Simulation summary

## activated complex through which SnH3Cl and SiH4 exchange ligands in the gas phase to form SnH4 and SiH3Cl, singlet path
ωB97X-D3(BJ) results
breaking tin–chlorine bond distance: 2.73 Å
Sn–Cl Mayer BO (bond being broken): 0.40
breaking silicon–hydrogen bond distance: 1.63 Å
Si–H Mayer BO (bond being broken): 0.52
r_Sn–H (forming bond): 1.87 Å
forming-bond Sn-H Mayer BO: 0.40